Calculated properties

Within HSE06, MgLaCo₂Sb₂ in P3̄m1 (remark: doubtful: it includes the strain energy of another functional's geometry) is found to have an energy of formation of -0.37 eV per atom. Within PET-OMAD-S+D3(BJ) (machine-learned potential), MgCd3Se3Te in P3m1 is found to have an elastic constant C44 of 10.50 GPa, a Poisson's ratio (Hill average) of 0.389, a longitudinal speed of sound in a polycrystal of 3.506 km/s, a transverse speed of sound in a polycrystal of 1.493 km/s and an elastic Debye temperature of 165.2 K. Ag4Sn in R-3m was studied in LDA, where its density of states within about 0.2 eV of the Fermi level equals 0.292 states/eV per atom. Within r2SCAN, GePtO₄ in I4₁md is found to have an energy of formation of -1.25 eV per atom. Ca₂Ni₃As in R3̄m was studied in vdW-DF2, where its energy of formation equals -0.45 eV per atom. Nb₃WCo₈Al₄ in Pm3̄m was studied in PBEsol, where its net moment equals 0.51 μB per atom. Zn₃Be₂S₄Se in I4̄m2 was studied in r2SCAN, where its mean electron mass equals 0.46 electron masses. KNaLiCu3P2 in R3m was studied in r2SCAN, where its computed smallest direct gap equals 0.575 eV. SbS in P-3m1 (+0.5% biaxial strain in the (0001) plane) was studied in rVV10, where its volume equals 26.5 Å³ per atom. C4H5IN2O in P-1 was studied in N12, where its computed smallest direct gap equals 3.680 eV. TaRhCoPt in Pmmm (+1% uniaxial strain along [001], other dimensions held) was studied in SevenNet-0 (machine-learned potential), where its energy relative to the unstrained cell equals 1.524 meV/atom and its uniaxial stress, positive in tension equals 3.360 GPa. Within PET-OMat-S (machine-learned potential), NbAu₆Ni in P4/mmm is found to have a bulk modulus of 148 GPa. BaAg₂As₂ in I4/mmm (+1.6% uniaxial strain along [001], other dimensions held) was studied in PBEsol, where its density of states within about 0.2 eV of the Fermi level equals 0.405 states/eV per atom, its energy relative to the unstrained cell equals 1.485 meV/atom and its uniaxial stress, positive in tension equals 1.426 GPa. Within r2SCAN+D3(BJ), CS₂ in Cmce (at 1.5 GPa) is found to have a volume of 22.4 Å³ per atom. Within GW (G₀W₀@r2SCAN), La2TaNbO8 in P2 (+2.25% shear strain between [100] and [010]) is found to have a computed smallest direct gap of 5.638 eV. TiMo₄Cu in F4̄3m was studied in r2SCAN (remark: without LO-TO splitting), where its top optical phonon equals 327 cm⁻¹.